Simulation summary

Sr2BN2I (space group R-3m) was studied in BEEF-vdW, where its bulk modulus equals 40 GPa.
Within HISS, orthorhombic AlB3As2P2 (space group Fmm2) is found to have a bulk modulus of 139 GPa.